Computed values

formula & space group & theory & remark & net magnetization [μB per atom] \\
\hline
N3S4Cl & Fmm2 & r²SCAN+D4 & - & 0.00 \\
cubic Cu3MnTe4 & P-43m, no. 215 & r²SCAN & the magnetic order is undecided & 0.34 \\
monoclinic Ta2TcSe6 & Cm, no. 8 & r²SCAN+rVV10 & - & 0.00 \\
orthorhombic Mo2ZnN & Cmcm, no. 63 & GGA-PBE & - & 0.00 \\
SrVI6 & R3 & r²SCAN+rVV10 & - & 0.12 \\
hexagonal NaLiCO3 & P-6, no. 174 & r²SCAN & - & 0.00 \\
V12Cr & I4/m & GGA-PBE & - & 0.00 \\
monoclinic Mn2CrHf2N5 & P21/m, no. 11 & r²SCAN+rVV10 & - & 0.00 \\
orthorhombic Rh3Te2 & Cmcm, no. 63 & GGA-PBE & - & 0.00 \\
BaGeF6 & R-3 & HSE & - & 0.00 \\
hexagonal MgAuIn & P-62m, no. 189 & GGA-PBE & - & 0.00 \\
monoclinic Na2TeO4 & P2/c, no. 13 & GGA-PBE & - & 0.00 \\
layered Li2MnO3 & C2/m, no. 12 & r²SCAN+U & the magnetic order is undecided & 0.00 \\
monoclinic Ac2ThSnS3 & Cc, no. 9 & r²SCAN+rVV10 & - & 0.00 \\
hexagonal Tm3Pt5Al & P-62m, no. 189 & GGA-PBE & 4f moments left out & 0.00 \\
rhombohedral Ti2AlB6 & R-3m, no. 166 & GGA-PBE & - & 0.00 \\